Simulation summary

When rhombohedral Mg3RhO6 (magnesium rhodium oxide) [R-3] is calculated with PBEsol (remark: doubtful: a missing or small moment may come from starting with too little spin, or none), the formation energy is -1.9 eV/atom.